Simulation summary

Compound  Space group  System  Functional  Remark  Result
cubic Y2O3  Ia-3  Ca_Y–F_O complex, minimum-energy configuration at every charge state  HSEsol  not checked against measurements  relaxation volume (charge +1, Fermi level at the valence band top) 3.7 Å³; relaxation volume (charge +1, Fermi level at the conduction band bottom) 8.0 Å³
monoclinic HfO2  -  La_Hf–F_i complex, minimum-energy configuration at every charge state  DD-r²SCAN  not checked against measurements  relaxation volume (charge -2, Fermi level at the valence band top) 19.3 Å³; relaxation volume (charge -2, Fermi level at the conduction band bottom) 16.8 Å³; slope of the formation energy with tensile biaxial strain in the (001) plane (charge -2, Fermi level at the valence band top) -255 meV/%; slope of the formation energy with tensile strain under uniaxial stress along [100] (charge -2, Fermi level at the valence band top) -149 meV/%
4H-SiC  -  P_C–Ti_Si complex, minimum-energy configuration at every charge state  HSE06  not checked against measurements  relaxation volume (charge 0) 16.6 Å³; slope of the formation energy with tensile biaxial strain in the (001) plane (charge 0) -562 meV/%; slope of the formation energy with tensile strain under uniaxial stress along [100] (charge 0, minimum over orientations) -228 meV/%; slope of the formation energy with tensile strain under uniaxial stress along [100] (charge 0, maximum over orientations) -211 meV/%
zinc-blende GaP  F-43m  Zn_Ga–Vac_P complex, minimum-energy configuration at every charge state  HSE06  not checked against measurements  relaxation volume (charge -1, Fermi level at the valence band top) -12.4 Å³; relaxation volume (charge -1, Fermi level at the conduction band bottom) -9.1 Å³; slope of the formation energy with tensile biaxial strain in the (001) plane (charge -1, Fermi level at the valence band top, minimum over orientations) 41 meV/%; slope of the formation energy with tensile biaxial strain in the (001) plane (charge -1, Fermi level at the valence band top, maximum over orientations) 149 meV/%; slope of the formation energy with tensile strain under uniaxial stress along [110] (charge -1, Fermi level at the valence band top, minimum over orientations) 8 meV/%; slope of the formation energy with tensile strain under uniaxial stress along [110] (charge -1, Fermi level at the valence band top, maximum over orientations) 127 meV/%
low quartz (SiO2)  -  N_O–Zr_Si complex, minimum-energy configuration at every charge state  HSE06  depends on the cell's size; energies and stresses disagree on it; not checked against measurements  relaxation volume (charge +2, Fermi level at the valence band top) -3.8 Å³; relaxation volume (charge +2, Fermi level at the conduction band bottom) 29.8 Å³
hafnon (HfSiO4)  -  La_Hf–N_O complex, minimum-energy configuration at every charge state  DD-r²SCAN  the pair may not be bound; not checked against measurements  relaxation volume (charge -2, Fermi level at the valence band top) 21.6 Å³; relaxation volume (charge -2, Fermi level at the conduction band bottom) 13.8 Å³; slope of the formation energy with tensile biaxial strain in the (001) plane (charge -2, Fermi level at the valence band top) -423 meV/%; slope of the formation energy with tensile strain under uniaxial stress along [100] (charge -2, Fermi level at the valence band top, minimum over orientations) -206 meV/%; slope of the formation energy with tensile strain under uniaxial stress along [100] (charge -2, Fermi level at the valence band top, maximum over orientations) -195 meV/%
zinc-blende GaAs  F-43m  Ta on Ga's site, in its lowest form at each charge  DD-r²SCAN  -  relaxation volume (charge 0) 8.1 Å³; slope of the formation energy with tensile biaxial strain in the (001) plane (charge 0) -43 meV/%; slope of the formation energy with tensile strain under uniaxial stress along [110] (charge 0) -21 meV/%
rhombohedral AlLaO3  R-3c  point defect Fe_Al, minimum-energy configuration at every charge state  DD-r²SCAN  rough, as the host's stress is far from linear; the spin is unsure; not checked against measurements  relaxation volume (charge +1, Fermi level at the valence band top) -0.1 Å³; relaxation volume (charge +1, Fermi level at the conduction band bottom) -1.4 Å³
RhSi  Pnma  bound Br–vacancy pair, with the vacancy on the Si site,, Br with 6 Rh and 4 Si neighbors  r2SCAN  rough, from a coarse k-mesh  relaxation volume 8.6 Å³
zinc-blende InP  F-43m  Si_In–Vac_In complex, minimum-energy configuration at every charge state  DD-r²SCAN  -  relaxation volume (charge -1, Fermi level at the valence band top) -32.6 Å³; relaxation volume (charge -1, Fermi level at the conduction band bottom) -46.6 Å³; slope of the formation energy with tensile biaxial strain in the (001) plane (charge -1, Fermi level at the valence band top, minimum over orientations) 105 meV/%; slope of the formation energy with tensile biaxial strain in the (001) plane (charge -1, Fermi level at the valence band top, maximum over orientations) 149 meV/%; slope of the formation energy with tensile strain under uniaxial stress along [110] (charge -1, Fermi level at the valence band top, minimum over orientations) 27 meV/%; slope of the formation energy with tensile strain under uniaxial stress along [110] (charge -1, Fermi level at the valence band top, maximum over orientations) 90 meV/%
ordered Hf0.5Zr0.5O2  Pc  La_Zr–Si_Hf complex, ordered alloy, ground-state structure in each charge state  r2SCAN  not checked against measurements  relaxation volume (charge -1, Fermi level at the valence band top) 15.8 Å³; relaxation volume (charge -1, Fermi level at the conduction band bottom) 13.7 Å³; slope of the formation energy with tensile biaxial strain in the (001) plane (charge -1, Fermi level at the valence band top) -323 meV/%; slope of the formation energy with tensile strain under uniaxial stress along [100] (charge -1, Fermi level at the valence band top) -103 meV/%
anatase TiO2  I41/amd  interstitial Ca, in the lowest form on its migration path  r2SCAN  a rival form or path lies close; not checked against measurements  relaxation volume (charge +2, Fermi level at the valence band top) 15.6 Å³; relaxation volume (charge +2, Fermi level at the conduction band bottom) 14.5 Å³
B1 MgO  -  point defect S_i, minimum-energy geometry along the jump path  PBEsol  a rival form or path lies close; not checked against measurements  relaxation volume (charge 0) 30.0 Å³
rutile GeO2  P42/mnm  Al_Ge–Sb_Ge complex, minimum-energy configuration at every charge state  r2SCAN  not checked against measurements  relaxation volume (charge 0) 5.7 Å³; slope of the formation energy with tensile biaxial strain in the (001) plane (charge 0) -90 meV/%; slope of the formation energy with tensile strain under uniaxial stress along [100] (charge 0) -24 meV/%
wurtzite AlN  -  Y_Al–Zr_Al complex, minimum-energy configuration at every charge state  DD-r²SCAN  not checked against measurements  relaxation volume (charge +1, Fermi level at the valence band top) 20.8 Å³; relaxation volume (charge +1, Fermi level at the conduction band bottom) 27.9 Å³; slope of the formation energy with tensile biaxial strain in the (001) plane (charge +1, Fermi level at the valence band top) -451 meV/%; slope of the formation energy with tensile strain under uniaxial stress along [100] (charge +1, Fermi level at the valence band top, minimum over orientations) -164 meV/%; slope of the formation energy with tensile strain under uniaxial stress along [100] (charge +1, Fermi level at the valence band top, maximum over orientations) -159 meV/%
Si-I  -  Au_Si–Sn_Si complex, minimum-energy configuration at every charge state  HSE06  the spin is unsure  relaxation volume (charge 0) 13.8 Å³; slope of the formation energy with tensile biaxial strain in the (001) plane (charge 0, minimum over orientations) -168 meV/%; slope of the formation energy with tensile biaxial strain in the (001) plane (charge 0, maximum over orientations) -76 meV/%; slope of the formation energy with tensile strain under uniaxial stress along [110] (charge 0, minimum over orientations) -150 meV/%; slope of the formation energy with tensile strain under uniaxial stress along [110] (charge 0, maximum over orientations) -2 meV/%
cubic BAs  F-43m  interstitial Co, in the lowest form on its migration path  PBEsol  not checked against measurements  relaxation volume (charge +1, Fermi level at the valence band top) 9.2 Å³; relaxation volume (charge +1, Fermi level at the conduction band bottom) 8.0 Å³
diamond-cubic Ge  -  point defect Hg_Ge, minimum-energy configuration at every charge state  DD-r²SCAN  -  relaxation volume (charge -2, Fermi level at the valence band top) 12.1 Å³; relaxation volume (charge -2, Fermi level at the conduction band bottom) -3.3 Å³; slope of the formation energy with tensile biaxial strain in the (001) plane (charge -2, Fermi level at the valence band top) -73 meV/%; slope of the formation energy with tensile strain under uniaxial stress along [110] (charge -2, Fermi level at the valence band top) -36 meV/%
hexagonal La2O3  P-3m1  Si_La–Zr_La complex, minimum-energy configuration at every charge state  DD-r²SCAN  not checked against measurements  relaxation volume (charge +2, Fermi level at the valence band top) -8.0 Å³; relaxation volume (charge +2, Fermi level at the conduction band bottom) -7.1 Å³; slope of the formation energy with tensile biaxial strain in the (001) plane (charge +2, Fermi level at the valence band top) 464 meV/%; slope of the formation energy with tensile strain under uniaxial stress along [100] (charge +2, Fermi level at the valence band top, minimum over orientations) 87 meV/%; slope of the formation energy with tensile strain under uniaxial stress along [100] (charge +2, Fermi level at the valence band top, maximum over orientations) 90 meV/%
Ti2N  P42/mnm  bound Ar–vacancy pair, with the vacancy on the N site,, Ar at a site neighboring 6 Ti  r2SCAN  rough, from a coarse k-mesh  relaxation volume 12.9 Å³
wurtzite ZnO  -  point defect Au_Zn, minimum-energy configuration at every charge state  HSE06  not checked against measurements  relaxation volume (charge 0) 7.2 Å³; slope of the formation energy with tensile biaxial strain in the (001) plane (charge 0) -126 meV/%; slope of the formation energy with tensile strain under uniaxial stress along [100] (charge 0, minimum over orientations) -70 meV/%; slope of the formation energy with tensile strain under uniaxial stress along [100] (charge 0, maximum over orientations) -18 meV/%
wurtzite GaN  P63mc  B_Ga–Zn_Ga complex, minimum-energy configuration at every charge state  r2SCAN  not checked against measurements  relaxation volume (charge -1, Fermi level at the valence band top) -11.6 Å³; relaxation volume (charge -1, Fermi level at the conduction band bottom) -17.4 Å³; slope of the formation energy with tensile biaxial strain in the (001) plane (charge -1, Fermi level at the valence band top) 246 meV/%; slope of the formation energy with tensile strain under uniaxial stress along [100] (charge -1, Fermi level at the valence band top, minimum over orientations) 70 meV/%; slope of the formation energy with tensile strain under uniaxial stress along [100] (charge -1, Fermi level at the valence band top, maximum over orientations) 92 meV/%
sinoite (Si2N2O)  -  F_O–P_Si complex, minimum-energy configuration at every charge state  r2SCAN  not checked against measurements  relaxation volume (charge -2, Fermi level at the valence band top) 21.1 Å³; relaxation volume (charge -2, Fermi level at the conduction band bottom) -0.2 Å³; slope of the formation energy with tensile biaxial strain in the (001) plane (charge -2, Fermi level at the valence band top) -273 meV/%; slope of the formation energy with tensile strain under uniaxial stress along [100] (charge -2, Fermi level at the valence band top) -99 meV/%
monoclinic Ga2O3  -  S_O–Ga_i complex, minimum-energy configuration at every charge state  HSE06  not checked against measurements  relaxation volume (charge +1, Fermi level at the valence band top) 33.1 Å³; relaxation volume (charge +1, Fermi level at the conduction band bottom) 40.5 Å³; slope of the formation energy with tensile biaxial strain in the (001) plane (charge +1, Fermi level at the valence band top) -415 meV/%; slope of the formation energy with tensile strain under uniaxial stress along [100] (charge +1, Fermi level at the valence band top) -80 meV/%